At the BLYP level, a (001) film of CoNi2Al2 (about 7 Å thick (on the ordered crystal's own axes), with Pt for the outermost Ni) shows a work function of 5.09 eV.

According to HSEsol, the ZnRh2Ge (110) surface (P4/mmm, tetragonal) (t_film = 6.4 Å) has a work function of 4.73 eV.

According to DFT (PBEsol), the Co2IrSc4 (0001) surface (R-3m, rhombohedral) (t_film = 14.2 Å) has a work function of 2.89 eV.

According to HSE12s, a (101) film of BaSr2In3 (about 8 Å thick ({310} on the underlying cubic axes), with Al for the outermost In) (remark: doubtful) has a work function of 2.90 eV.

At the r2SCAN meta-GGA level, the Pd5Fe (010) surface (Cmmm, orthorhombic) (t_film = 5.7 Å) shows a work function of 4.82 eV.

At the HSE06 hybrid DFT level, a (10-10) slab of Ga3Pt2Sc3 (~12 Å thick, indexed on the ordered crystal's axes) shows a work function of 3.58 eV.

At the HSE06 hybrid DFT level, a (0001) slab of Ir (approx. thickness 13 Å, Pd instead of the outermost Ir) shows a work function of 4.85 eV.

At the r2SCAN meta-GGA level, the Pt2Co (110) surface (I41/amd, tetragonal) (t_film = 6.7 Å) shows a work function of 4.82 eV.

According to rev-vdW-DF2, a (001) slab of Pd4W (approximately 8 Å thick) has a work function of 5.14 eV.

At the DFT-LDA level, the Ti2NAs (11-20) surface (R3m, rhombohedral) (t_film = 7.8 Å) shows a work function of 4.30 eV.

At the DFT-LDA level, a (110) slab of AuMgBa2 (~8 Å thick, indexed on the ordered crystal's axes) shows a work function of 2.70 eV.

According to DFT-LDA, a (100) slab of AlRu4Ti3 (approximately 9 Å thick, {110} in cubic notation, with iridium replacing the outermost aluminum) has a work function of 4.55 eV.

According to DFT (PBEsol), the MgSrGe3 (001) surface (Cmcm, orthorhombic) (t_film = 6.1 Å) has a work function of 4.00 eV.

According to r2SCAN meta-GGA, the ScY2Mg (110) surface (P4/mmm, tetragonal) (t_film = 5.0 Å) has a work function of 3.01 eV.

At the HSE06 hybrid DFT level, a (110) film of PtNiAl2 (about 8 Å thick, with Ga for the outermost Al) shows a work function of 4.80 eV.

According to WC, the NbZr2 (100) surface (P4/nmm, tetragonal) (t_film = 8.3 Å) has a work function of 3.38 eV.

According to r²SCAN+rVV10, the Al4NiRh2Ru (110) surface (P4mm, tetragonal) (t_film = 4.2 Å) has a work function of 4.83 eV.

According to N12, the AlRu3Ti2 (110) surface (P4/mmm, tetragonal) (t_film = 8.6 Å) has a work function of 4.26 eV.

According to DFT (PBEsol), the Sn4Pt2Mn (10-11) surface (R-3m, rhombohedral) (t_film = 11.1 Å) has a work function of 4.32 eV.

According to DFT (PBEsol), the Zn3Ru (100) surface (I4/mmm, tetragonal) (t_film = 3.7 Å) has a work function of 3.90 eV.

According to rev-vdW-DF2, the (100) surface of Ca2Pd2Bi (P4/mbm) (7.8 Å film) has a work function of 3.18 eV.

Experimentally, V (bcc, Im-3m) has a work function of 4.09 eV (thermionic emission). According to TM, the V (001) surface (Fd-3m, cubic) (t_film = 6.3 Å) has a work function of 3.53 eV.

At the DFT (PBEsol) level, the CuHfSc (110) surface (I4mm, tetragonal) (t_film = 4.4 Å) shows a work function of 3.51 eV.

At the BLYP level, the Ir2SrSi2 (100) surface (I4/mmm, tetragonal) (t_film = 16.4 Å) shows a work function of 3.38 eV.

At the HSE06 hybrid DFT level, the CoEuGe3 (100) surface (I4mm, tetragonal) (t_film = 6.4 Å) shows a work function of 3.97 eV.

According to DFT (PBEsol), the SnAuBa (11-20) surface (P-6m2, hexagonal) (t_film = 12.2 Å) has a work function of 3.54 eV.

According to DFT (PBEsol), the V2TiC2 (11-20) surface (R-3m, rhombohedral) (t_film = 7.3 Å) has a work function of 3.67 eV.

According to DFT (PBEsol), the (10-10) surface of Ta5Mo (P-3m1) (12.0 Å film) has a work function of 3.92 eV.

According to N12, the (001) surface of Mg2PdSn2 (I41/amd) (14.7 Å film) has a work function of 3.69 eV.

At the r2SCAN meta-GGA level, the (10-11) surface of RuRh (P-3m1) (9.0 Å film) shows a work function of 4.65 eV.

According to r2SCAN meta-GGA, the Ni3Fe4 (11-20) surface (R3m, rhombohedral) (t_film = 6.2 Å) has a work function of 4.01 eV.

According to DFT-LDA, the InMo3S3 (0001) surface (P63/m, hexagonal) (t_film = 4.4 Å) has a work function of 4.81 eV.